HISS gives O vacancy in the vicinity of the a-In₃GaZn₂O₈/a-Al₂O₃ interface (layer: amorphous Al₂O₃, distance from interface 2: 5.2 Å, bonded atoms: 3 Al) (remark: one site in one model; shallow levels aren't counted; the defect moves or rebonds away from this site; a lower structure may be missing) a stable charge across the gap of amorphous In3GaZn2O8 of 2 e.

DFT-r2SCAN gives H interstitial near the amorphous HfO₂/amorphous In₃GaZn₂O₈ interface (site in a-In₃GaZn₂O₈ at 7.0 Å from interface no. 2, bound to 1 O in the +1 state and to 2 In in the -1 state) (remark: one site in one model; shallow levels aren't counted) a stable charge across the gap of amorphous In3GaZn2O8 of 1 e.